ωB97M-V//ωB97X-D3(BJ) gives anion dissociation (MoF<sub>2</sub>Cl⁻ → MoFCl + F⁻, gas phase) (remark: not checked against measurements) a dissociation energy at 0 K of 3.69 eV.
ωB97M-V//ωB97X-D3(BJ) predicts that the gas-phase release of a singly charged oxygen cation from YOF⁺ to form YF (remark: not checked against measurements) has a dissociation energy at 0 K of 11.40 eV.
ωB97M-V//ωB97X-D3(BJ) gives the gas-phase dissociation InMe2⁻ → InMe⁻ + CH3 (remark: not checked against measurements) a dissociation energy at 0 K of 2.24 eV.
ωB97M-V//ωB97X-D3(BJ) predicts that the gas-phase dissociation AlMe2(OiPr)⁺ → AlMe2⁺ + OiPr (remark: not checked against measurements) has a dissociation energy at 0 K of 2.17 eV.
ωB97M-V//ωB97X-D3(BJ) gives the gas-phase dissociation AlH2(NEtMe2)⁻ → AlH2⁻ + NEtMe2 (remark: not checked against measurements) a dissociation energy at 0 K of 0.41 eV.
ωB97M-V//ωB97X-D3(BJ) gives the gas-phase release of a singly charged oxygen cation from PO<sub>2</sub>Cl⁺ to form POCl (remark: not checked against measurements) a dissociation energy at 0 K of 6.52 eV.
ωB97M-V//ωB97X-D3(BJ) predicts that the fragmentation of gas-phase MoBr<sub>2</sub>(CO)⁺ to CO⁺ and neutral MoBr<sub>2</sub> (remark: not checked against measurements) has a dissociation energy at 0 K of 7.12 eV.
ωB97M-V//ωB97X-D3(BJ) predicts that the gas-phase dissociation InMe⁻ → In⁻ + CH3 (remark: not checked against measurements; an atom's spin-orbit lowering may be too small; more diffuse functions might bind the anion more) has a dissociation energy at 0 K of 2.08 eV.
ωB97M-V//ωB97X-D3(BJ) gives the gas-phase dissociation TiMe2⁻ → TiMe⁻ + CH3 (remark: not checked against measurements; spin-contaminated) a dissociation energy at 0 K of 2.49 eV.
ωB97M-V//ωB97X-D3(BJ) gives the gas-phase dissociation Ru(allyl)Cl(CO)2⁺ → RuCl(CO)2 + allyl⁺ (remark: not checked against measurements) a dissociation energy at 0 K of 2.11 eV.
ωB97M-V//ωB97X-D3(BJ) gives the gas-phase dissociation AlMe(NHMe)⁻ → AlMe + NHMe⁻ (remark: not checked against measurements) a dissociation energy at 0 K of 3.16 eV.
ωB97M-V//ωB97X-D3(BJ) gives the gas-phase dissociation Cr(PF3)3⁻ → Cr(PF3)2 + PF3⁻ (remark: not checked against measurements; a ground state's spin is unsure) a dissociation energy at 0 K of 3.03 eV.
ωB97M-V//ωB97X-D3(BJ) predicts that the gas-phase dissociation Al(CH2tBu)Cl2⁺ → AlCl2 + CH2tBu⁺ (rearranged) (remark: not checked against measurements) has a dissociation energy at 0 K of 0.73 eV.
ωB97M-V//ωB97X-D3(BJ) gives FeI⁺ → Fe⁺ + I in the gas phase (remark: not checked against measurements; includes a large, rough spin-orbit shift; a ground state's spin is unsure) a dissociation energy at 0 K of 2.49 eV.
ωB97M-V//ωB97X-D3(BJ) gives the gas-phase dissociation YCl2(OMe)⁺ → YCl2 + OCH3⁺ (rearranged) (remark: not checked against measurements) a dissociation energy at 0 K of 2.47 eV.
ωB97M-V//ωB97X-D3(BJ) predicts that the gas-phase dissociation Nb(NEt2)⁻ → Nb + NEt2⁻ (remark: not checked against measurements) has a dissociation energy at 0 K of 3.23 eV.
ωB97M-V//ωB97X-D3(BJ) gives the gas-phase dissociation ZnEt(iPr)⁺ → ZnEt⁺ + iPr (remark: not checked against measurements) a dissociation energy at 0 K of 1.70 eV.
ωB97M-V//ωB97X-D3(BJ) gives the gas-phase fragmentation [SbHBr<sub>2</sub>]⁺ (rearranged structure) → H⁺ + SbBr<sub>2</sub> (remark: not checked against measurements) a dissociation energy at 0 K of 7.00 eV.
ωB97M-V//ωB97X-D3(BJ) gives the gas-phase release of a singly charged bromine cation from PBr<sub>3</sub>⁺ to form PBr<sub>2</sub> (remark: not checked against measurements) a dissociation energy at 0 K of 4.87 eV.
ωB97M-V//ωB97X-D3(BJ) gives the gas-phase fragmentation [RuI<sub>2</sub>(CO)<sub>3</sub>]⁺ (rearranged structure) → I⁺ + RuI(CO)<sub>3</sub> (remark: not checked against measurements; includes a large, rough spin-orbit shift) a dissociation energy at 0 K of 3.93 eV.
ωB97M-V//ωB97X-D3(BJ) gives the fragmentation of gas-phase RhF(CO)<sub>3</sub>⁺ to CO⁺ and neutral RhF(CO)<sub>2</sub> (remark: not checked against measurements) a dissociation energy at 0 K of 6.50 eV.
ωB97M-V//ωB97X-D3(BJ) predicts that the gas-phase dissociation Re(OH)⁺ → Re + OH⁺ (remark: not checked against measurements; includes a large, rough spin-orbit shift) has a dissociation energy at 0 K of 8.58 eV.
ωB97M-V//ωB97X-D3(BJ) gives the gas-phase dissociation ZrF3(OH)⁺ → ZrF2(OH)⁺ + F (remark: not checked against measurements) a dissociation energy at 0 K of 2.23 eV.
ωB97M-V//ωB97X-D3(BJ) gives the gas-phase dissociation InMe3(CO)⁺ → InMe3 + CO⁺ (remark: not checked against measurements) a dissociation energy at 0 K of 6.48 eV.
ωB97M-V//ωB97X-D3(BJ) predicts that the NbFCl<sub>3</sub>⁺ + Cl dissociation pathway of isolated NbFCl<sub>4</sub>⁺ (remark: not checked against measurements) has a dissociation energy at 0 K of 0.53 eV.
ωB97M-V//ωB97X-D3(BJ) predicts that cleavage of free Ir(CO)(NO)⁺ into Ir(NO) and CO with the charge remaining on Ir(NO) (remark: not checked against measurements; unsure, as CCSD(T) disagrees; includes a large, rough spin-orbit shift; the double hybrid and the other functionals disagree) has a dissociation energy at 0 K of 1.85 eV.
ωB97M-V//ωB97X-D3(BJ) predicts that the gas-phase dissociation GeMe3(NSi2H6)⁺ → GeMe2(NSi2H6) + CH3⁺ (remark: not checked against measurements) has a dissociation energy at 0 K of 4.71 eV.
ωB97M-V//ωB97X-D3(BJ) gives the gas-phase dissociation ScCl2(SMe)⁻ → ScCl(SMe)⁻ + Cl (remark: not checked against measurements) a dissociation energy at 0 K of 5.64 eV.
ωB97M-V//ωB97X-D3(BJ) gives the gas-phase dissociation LaMe2⁻ → LaMe⁻ + CH3 (remark: not checked against measurements) a dissociation energy at 0 K of 2.78 eV.
ωB97M-V//ωB97X-D3(BJ) predicts that the gas-phase dissociation SnCl4(PH3)⁻ → SnCl3(PH3)⁻ (as loosely held pieces) + Cl (remark: not checked against measurements) has a dissociation energy at 0 K of 1.81 eV.
ωB97M-V//ωB97X-D3(BJ) predicts that the gas-phase dissociation butyrolactone⁺ → C4H5O2 (SMILES O=C1[CH]CCO1) + H⁺ (parent molecule: γ-butyrolactone) (remark: not checked against measurements) has a dissociation energy at 0 K of 7.56 eV.
ωB97M-V//ωB97X-D3(BJ) predicts that the gas-phase dissociation SiCl2(NCMe)⁺ → SiCl(NCMe) + Cl⁺ (NCMe: acetonitrile) (remark: not checked against measurements) has a dissociation energy at 0 K of 9.66 eV.